## Zr3NiO in Cmcm, +0.75% biaxial strain in the (010) plane
PBEsol results
lowest ω_opt(Γ) (< 0 if imaginary): 89.45 cm-1

## IrPTe in P213
PET-OMat-S (machine-learned potential) results
enthalpy of formation: -0.52 eV atom⁻¹

## MgBeZn4S6 in P3m1, No. 156
LAK results
hole effective mass (harmonic mean over directions): 0.618 m_0

## NaInTe2 in C2, No. 5
PBEsol results
remark: doubtful
mean high-frequency relative permittivity: 9.040
directionally averaged long-wavelength refractive index: 3.007

## NiPt3Al8 in Pm-3m, No. 221
MACE-MPA-0 (machine-learned potential) results
bulk elastic modulus: 114 GPa

## Mg2AsH in R-3m, No. 166
r²SCAN results
average volume per atom: 21.8 Å^3/atom

## Ba2ScZrO6 in Fm-3m, No. 225
PET-OMAD-S (machine-learned potential) results
remark: without LO-TO splitting
highest Γ-point phonon frequency: 729 cm-1

## BaGa2O4 (barium gallate) in P2_1, No. 4
r²SCAN results
CBM effective mass: 0.38 m_0